Calculated properties

compound, symmetry, system, method, remark, result
rhombohedral indium selenide bromide (InSeBr), R3m, -, "a calculation of effective masses (r2SCAN on HSE06's structure, without spin-orbit coupling)", -, average hole effective mass 1.29 mₑ; electron DOS mass 1.35 mₑ; electron effective mass in the lightest direction 0.46 mₑ; m*e along the heaviest axis 1.28 mₑ; splitting between the lowest and next conduction bands at the conduction band minimum 2.89 eV; density of states effective mass of holes mdh 4.53 mₑ
HgZn2S3, Cmc21, -, r2SCAN+rVV10, -, total magnetic moment per atom 0.00 μ_B/atom
monoclinic Sr2BiTaO6 (strontium bismuth tantalum oxide), P21/c, start: r²SCAN, G0W0 from r2SCAN, -, "minimum direct band gap Eg (G0W0 on r2SCAN) 4.02 eV; energy difference between the lowest direct and fundamental quasiparticle gaps (G₀W₀, r²SCAN starting point) 0.13 eV"
rhombohedral Rb3TlCl4 (rubidium thallium chloride), R-3m, -, r2SCAN+rVV10, -, total magnetic moment per atom 0.00 μ_B/atom
monoclinic K2SrZn2O4 (potassium strontium zinc oxide), C2/m, -, "r2SCAN with independent particles and HSE06's gap, where absorption reaches 1 per μm", "by direct transitions alone, 0.08 eV above the indirect gap", photon energy at which the absorption coefficient reaches 1 μm⁻¹ 3.60 eV
SbAsF6, Fdd2, -, DFT-HSE06, -, calculated VBM–CBM gap 6.03 eV
RuOCl2, Immm, -, rev-vdW-DF2, -, formation enthalpy -0.91 eV atom⁻¹
hexagonal ThIrSi (thorium iridium silicide), P-6m2, -, DFT-r2SCAN, -, average volume per atom 20.9 Å3/atom
monoclinic B1 Na1 O7 P2, P2/c, -, DFT-r2SCAN, -, optical permittivity ε_opt 2.14
AgAu3O6, P1, -, DFT-HSE06, -, calculated Eg^dir 2.18 eV; calculated band gap including spin-orbit coupling 1.80 eV
cubic Ni3Ga4Ge3 (nickel gallium germanide), Im-3m, -, DFT-r2SCAN, -, average volume per atom 14.9 Å3/atom
rhombohedral Li4BaAl intermetallic, R-3m, -, DFT-PBEsol, -, formation enthalpy -0.04 eV atom⁻¹